Calculated properties

| Crystal | Space group | Functional | Formation energy relative to the convex hull [meV/atom] | Crystal density [g/cm^3] |
|---|---|---|---|---|
| CaMn3Cl8 | R-3m | r2SCAN+U+rVV10 | 20 | 2.82 |